Computed values

Calculations on a neutral Nb vacancy in a sheet of NbMoSe4 (36-atom cell) with PBEsol yield a DOS near E_F (about ±0.4 eV) of 0.522 states/eV per atom.
With MS-B86bl, we obtain for a neutral In vacancy (5-fold site) in CaPd2In7 (I4/mmm) (30-atom cell) a DOS near E_F (about ±0.4 eV) of 0.403 states/eV per atom.